formula, space group, case, theory, result
gamma-LiBO2, -, "(110) surface plane, 4.5 Å film", PBE, ⟨d_NN⟩ 1.523 Å; extent of the slab's atomic coordinates along the surface normal 3.454 Å; shortest interatomic distance 1.325 Å
CdCl2, R-3m, "sheet, 3 layers", PET-MAD-S 1.6+D3(BJ) (machine-learned potential), cleavage energy E_cl 0.24 J m⁻²
MgGeP2, Pna21, "(010) surface plane, 16.3 Å film", PET-MAD-S 1.6 (machine-learned potential), surface energy 0.71 J m⁻²
ordered Si0.375Ge0.625, P-43m, -, GFN1-xTB (tight binding), maximum zone-centre phonon frequency ω_max of the modelled cell 326.7 cm^-1; ΔH_mix from the Fd-3m end members Si and Ge -48.10 meV/atom
AsP, C2, "sheet, 2 layers", PBE+rVV10L, electron affinity (EA) 4.17 eV
HfTi2CN2, Imm2, -, r2SCAN, calculated band gap E_g 0.00 eV
GaInScN3, P3m1, -, PBEsol, lowest zone-center optical phonon frequency (negative if imaginary) 110.8 cm^-1; one-third of the trace of the high-frequency dielectric tensor 9.404; polarization-averaged long-wavelength refractive index 3.067
ordered CdS0.2Te0.8, R3m, "(11-20) surface plane, 8.9 Å film", PET-OMAD-S (machine-learned potential), surface energy 0.23 J m⁻²